Within PBEsol, Ni substituting for Cu in Sr2Cu2CoO2S2 in I4/mmm (1 in 8) is found to have a density of states N(E) averaged over approximately E<sub>F</sub> ± 0.4 eV of 0.488 states/eV per atom, a degree of spin polarisation around E<sub>F</sub> of -63.97 %, a M<sub>tot</sub> per cell of 9.255 μB and a maximum spin magnetic moment on a single atom of 1.774 μB.

ScZrRuGa in P4mm was studied in vdW-DF-cx, where its density of states N(E) averaged over approximately E<sub>F</sub> ± 0.4 eV equals 0.430 states/eV per atom.

orthorhombic Cu2GeSe3 in Imm2 was studied in rev-vdW-DF2, where its density of states N(E) averaged over approximately E<sub>F</sub> ± 0.4 eV equals 0.209 states/eV per atom.

Ni<sub>2</sub>ZrGe<sub>2</sub> in I4/mmm was studied in PBEsol, where its density of states N(E) averaged over approximately E<sub>F</sub> ± 0.4 eV equals 0.658 states/eV per atom.

SrPt<sub>2</sub>Zn<sub>4</sub> in P4<sub>2</sub>/mnm was studied in r2SCAN+SOC, where its density of states N(E) averaged over approximately E<sub>F</sub> ± 0.4 eV equals 0.276 states/eV per atom.

Within PBEsol, Ag<sub>2</sub>SnAsSe<sub>4</sub> in P1 is found to have a density of states N(E) averaged over approximately E<sub>F</sub> ± 0.4 eV of 0.381 states/eV per atom.

CaMnNiP2 in I-4m2, No. 119 was studied in AM05, where its density of states N(E) averaged over approximately E<sub>F</sub> ± 0.4 eV equals 0.661 states/eV per atom.

LaY<sub>3</sub>Sn<sub>4</sub> in Cm was studied in PBEsol, where its density of states N(E) averaged over approximately E<sub>F</sub> ± 0.4 eV equals 0.624 states/eV per atom, its arithmetic mean of the Voigt and Reuss shear moduli equals 34.86 GPa, its E<sub>Hill</sub> equals 89.49 GPa, its max. Γ phonon freq. (computed cell) equals 176.4 cm-1, its mixing energy relative to LaSn and YSn in the Cmcm structure equals 17.86 meV/atom and its VRH Poisson's ratio equals 0.283.

As substituting for S (next to 2 Cu and 2 Fe) in CuFe2S3 in Pnma (1 in 12) was studied in optB88-vdW (remark: doubtful: the run may have ended in a false, metastable or unconverged electronic or spin state), where its density of states N(E) averaged over approximately E<sub>F</sub> ± 0.4 eV equals 0.705 states/eV per atom.

Bi at the Mo position (BiMo) (next to 6 S) in NbMo<sub>3</sub>S<sub>7</sub>Se in Pm (1 out of 6) was studied in optB86b-vdW, where its density of states N(E) averaged over approximately E<sub>F</sub> ± 0.4 eV equals 0.221 states/eV per atom.

Within r2SCAN+SOC, Cu substituting for Pt in NbRuPt2 in P4/mmm (25% Cu) is found to have a density of states N(E) averaged over approximately E<sub>F</sub> ± 0.4 eV of 0.426 states/eV per atom.

A neutral Au-on-Pd antisite (site 2 of 2) in Pd3AuTe8 in C2/m, #12 (simulation box of 36 atoms) was studied in r²SCAN, where its density of states N(E) averaged over approximately E<sub>F</sub> ± 0.4 eV equals 0.485 states/eV per atom.